r²SCAN+rVV10 predicts that Ba2PdAgSb2 (space group P-6m2) has a permittivity at 633 nm (ε1) of 6.6 and a permittivity at 633 nm (ε2) of 9.3.

r2SCAN meta-GGA gives LaNiCN (space group P4/nmm) a permittivity at 633 nm (ε1) of 5.2 and a permittivity at 633 nm (ε2) of 5.2.